Calculated properties

Calculations on VTiSrO5 [C2/c, No. 15] with HSE yield a density of states within about 0.4 eV of the Fermi energy of 0.000 states/eV per atom.
Calculations on AlAgSiTe3Se [P1, No. 1] with GGA-PBEsol yield a conduction-band effective mass of 0.46 m0.